Computed values

r2SCAN+rVV10 predicts that GeS$_{2}$Se$_{2}$Ti (P$\bar{3}$m1) has a lowest zone-center optical phonon frequency (negative if imaginary) of 22.60 1/cm.
r²SCAN predicts that α-OSn (-3% strain applied along the [110] axis) has an average DOS within approximately ±0.2 eV of the Fermi level of 0.042 states/eV per atom.